## bcc columbium, (110)-oriented surface, 9.4-Å-thick slab
DFT (PBE) results
electronic DOS in a window of about ±0.2 eV centered on the Fermi energy: 1.337 states/eV per atom

## FeNiB₂ [#31], (100)-oriented surface, 7.7-Å-thick slab
DFT (PBE) results
remark: doubtful
electronic DOS in a window of about ±0.2 eV centered on the Fermi energy: 0.511 states/eV per atom